- CsCuSe (P6_3/mmc), lattice fixed to that of TlCuSe: r²SCAN incompressibility 77 GPa
- SrCa2MoN4 (Pmn2_1): r²SCAN median energy of optical excitations 6.088 eV
- RhCo3Ag3Au (P-4m2): GGA-PBEsol E_form 0.34 eV per atom
- HgPb3Se2Te2 (Cmmm): GFN1-xTB (tight binding) cell volume per atom 27.5 A^3/atom
- Hf3ZrC2Te2 (P3m1): MS-B86bl E_form -0.92 eV per atom
- Mg2GaAl3O8 (R3m), +2.4% (10-10) biaxial strain, out-of-plane dimension fixed: HSE calculated minimum direct band gap 4.925 eV, hole effective mass mh* harmonically averaged over directions 1.521 m_0, strain energy Es 15.00 meV/atom, mean in-plane stress (negative in compression) 10.24 GPa
- Sn3Cu2AgS8 (R-3m), lattice fixed to that of Ti3Cu2AgS8: r2SCAN+SOC calculated bandgap energy 0.00 eV
- Y3Ir (Cmcm), P = 6 GPa: r²SCAN first-shell Y bond distance (max.) 2.858 Å, volume strain εV -8.460 %